Q: What does DFT (LDA) give for tetragonal (P42/nmc) HfO₂ co-doped with 9.38 at.% Y and 9.38 at.% V (cation basis) (no applied stress, one SQS realization with cell contents Hf₂₆Y₃V₃O₆₄) (remark: not checked against measurements)?
A: The pseudocubic short-axis length is 5.018 angstrom, the intermediate pseudocubic lattice constant is 5.049 angstrom and the longest edge of the pseudocubic cell is 5.108 angstrom.

Q: What does DFT-r2SCAN give for antipolar o-ZrO₂ (Pbca) with 6.25% of cation sites occupied by Mg and 6.25% by Mo (no applied stress, one SQS realization with cell contents Zr₂₈Mg₂Mo₂O₆₄) (remark: not checked against measurements)?
A: The pseudocubic short-axis length is 5.022 angstrom, the intermediate pseudocubic lattice constant is 5.085 angstrom and the longest edge of the pseudocubic cell is 5.246 angstrom.

Q: What does DFT (LDA) give for antipolar o-HfO₂ (Pbca) with 6.25% of cation sites occupied by Y and 6.25% by V (no applied stress, one SQS realization with cell contents Hf₂₈Y₂V₂O₆₄) (remark: not checked against measurements)?
A: The pseudocubic short-axis length is 4.944 angstrom, the intermediate pseudocubic lattice constant is 5.001 angstrom and the longest edge of the pseudocubic cell is 5.167 angstrom.

Q: What does DFT-r2SCAN give for K:HfO₂ in the antipolar Pbca phase, 6.25 cation% K, with compensating V_O on 4.69% of O sites (no applied stress, one SQS realization with cell contents Hf₃₀K₂O₆₁) (remark: not checked against measurements)?
A: The pseudocubic short-axis length is 5.002 angstrom, the intermediate pseudocubic lattice constant is 5.128 angstrom and the longest edge of the pseudocubic cell is 5.247 angstrom.